Simulation summary

compound & space group & system & functional & remark & result \\
\hline
monoclinic ordered Ge0.75Si0.25O2 & P2 & (001)-plane biaxial strain: +1%, cell clamped out of plane & PET-OMat-S (machine-learned potential) & - & energy relative to the unstrained cell 2.899 meV/atom; mean in-plane stress, positive in tension 4.954 GPa \\
zircon-type ScPO4 & - & +1% (001) biaxial strain & MACE-MPA-0 (machine-learned potential) & - & energy relative to the unstrained cell 1.236 meV/atom; mean in-plane stress, positive in tension 1.779 GPa \\
InGa3S4 & P3m1 & +1.5% uniaxial strain along [1-100] & MACE-MPA-0+D3(BJ) (machine-learned potential) & - & energy relative to the unstrained cell 1.414 meV/atom; uniaxial stress, positive in tension 1.288 GPa \\
tetragonal Cd2ZnTe3 & I-4m2 & -2% (001) biaxial strain & MACE-MPA-0 (machine-learned potential) & - & energy relative to the unstrained cell 3.364 meV/atom; mean in-plane stress, positive in tension -0.801 GPa \\
rhombohedral MoS2 & - & uniaxial strain ε = +1.2% along [11-20] & PBE+D3(BJ) & - & energy relative to the unstrained cell 1.507 meV/atom; uniaxial stress, positive in tension 2.463 GPa \\
tetragonal HfO2 & - & -2% (110) biaxial strain & PBE & - & energy relative to the unstrained cell 12.58 meV/atom; mean in-plane stress, positive in tension -9.095 GPa \\
rhombohedral Li2TaNbO6 & R-3 & [11-20]–[1-100] shear strain: +3% & PBE & - & energy relative to the unstrained cell 3.267 meV/atom; shear stress 3.208 GPa \\
orthorhombic RbAuSe & Cmcm & [001]–[010] shear strain: +1.5% & PBEsol & doubtful: it relaxed to a cell whose proportions differ from the given one's by over 8% & energy relative to the unstrained cell 0.382 meV/atom; shear stress 0.262 GPa \\